Calculated properties

Crystal & Space group & Case & Method & Remark & Change in cell volume [%] \\
\hline
Al2WO6 & P-31m, No. 162 & at p = 10 GPa & r2SCAN meta-GGA & - & -3.394 \\
indium(II) oxide & I4/mmm, No. 139 & at p = 8 GPa & r2SCAN meta-GGA & - & -6.818 \\
lanthanum lutetium oxide & P3m1, No. 156 & at p = 3 GPa & DFT (PBEsol) & - & -2.168 \\
InGa4P2Sb3 & R3m & at 4 GPa & r2SCAN meta-GGA & - & -5.651 \\
LaAgCdSb2 & P3m1 & at 2 GPa & HSE06 hybrid DFT & - & -3.321 \\
ZrMn2O6 & P-31m, No. 162 & at p = 5 GPa & HSE06 hybrid DFT & not the ground state & -1.997 \\
TiSiC2 & P6_3mc, No. 186 & at p = 10 GPa & r2SCAN meta-GGA & - & -4.761 \\
NiAs-type IrSn & P6_3/mmc, No. 194 & at p = 6 GPa & r2SCAN meta-GGA & - & -3.220 \\
hexagonal lithium iodate & - & at p = 10 GPa & r2SCAN meta-GGA & - & -16.10 \\
VPdNi2Ge2 & P4mm, No. 99 & at p = 10 GPa & r2SCAN meta-GGA & - & -4.863 \\
TlSe-type InGaTe2 & - & at p = 1 GPa & r2SCAN meta-GGA & - & -4.009 \\
PbZnSSe & P6_3mc, No. 186 & at p = 3 GPa & r2SCAN+rVV10 & - & -5.591 \\
Ti4SnGeAs2Te4 & I-42m, No. 121 & at p = 1.5 GPa & r2SCAN+D3(BJ) & - & -1.510 \\
Ga4BP4Sb & R3m, No. 160 & at p = 12 GPa & r2SCAN meta-GGA & - & -10.98 \\
manganese aluminum & P4/mmm, No. 123 & at p = 10 GPa & DFT (PBEsol) & - & -5.242 \\
Mg6ZnO7 & R-3m, No. 166 & at p = 8 GPa & r2SCAN meta-GGA & - & -4.134 \\